Formula  Space group  Theory  Remark  Energy of mixing from GaAlPSb and GaAlNSb in the P2221 structure [meV/atom]
Ga2Al2PNSb2  P2  optB86b-vdW  doubtful: the cell and its end members may not have kept one structure  36.50